| Formula | Functional | Remark | n-type barrier height [eV] | p-type barrier height [eV] |
|---|---|---|---|---|
| Au3In/AlGaN2(000-1) | r2SCAN with HSE06 band edges | this method failed its lab check | 2.87 | 1.32 |